Calculated properties

We ran PBEsol on the (0001) face of hcp Au (4.8 Å thick) and found that its mean distance to the nearest neighbour is 2.865 Å, its distance between the film's outermost nuclei is 2.508 Å and its shortest distance between two atoms is 2.865 Å.
When a (001) film of MnO (about 11 Å thick, with Fe for the outermost Mn) is calculated with PBEsol, the mean distance to the nearest neighbour is 2.072 Å, the height between the outermost atoms is 8.536 Å and the distance from a replaced site to the nearest atom of the rest of the film is 2.111 Å.